PBEsol ΔSCF on r2SCAN+rVV10 geometries predicts that a C atom (bonded to H and 3 C; one of 3 alike) of intact adsorbed Al(iBu)3 on SiO₂(101) (α-cristobalite, single SiOH: 4.9 nm⁻²) (coverage 0.61 per nm²) (remark: its lab check passed, but had no case like this) has a core-level C 1s binding energy (from the vacuum level of the adsorbate-free surface, calibrated to one measured line) of 289.78 eV.